Calculated properties

amorphous InGaZnO4 quenched at 270 K/ps, Ga atom (neighbours O at 1.84, 1.85 and 1.87 Å; H at 1.65 Å; nearest metal Zn at 3.17 Å; 1.65 Å from the defect) at an O vacancy holding two H (charge +2; as one H on metal and a hydroxyl; the missing O was bonded to 1 In, 1 Ga and 2 Zn; nearest metals Ga at 1.8 Å, In at 2.1 Å, Zn at 2.4 Å, Zn at 2.5 Å and In at 3.5 Å) by LAK ΔSCF on r2SCAN geometries (remark: not checked against measurements; a learned potential made the glass; without the cell's charged background, about 0.2 eV higher per unit of positive charge) → Ga 2p XPS binding energy shift vs. the mean over Ga atoms in the defect-free film 0.57 eV
amorphous Ga2O3, Ga atom (with a share of the trapped electrons; neighbours O at 1.90, 1.91 and 1.96 Å; nearest metal Ga at 2.49 Å; 1.59 Å from the defect) at an O vacancy holding one H (charge -1; as H on metal; the missing O was bonded to 3 Ga; nearest metals Ga at 1.6 Å, Ga at 1.6 Å, Ga at 2.1 Å, Ga at 3.3 Å and Ga at 3.4 Å) by r2SCAN ΔSCF (remark: not checked against measurements; a learned potential made the glass; metals trap two of the electrons, and in HSE06 such forms are almost never as stable as charge +1; without the cell's charged background, about 0.2 eV higher per unit of positive charge) → Ga 2p XPS binding energy shift vs. the mean over Ga atoms in the defect-free film -0.30 eV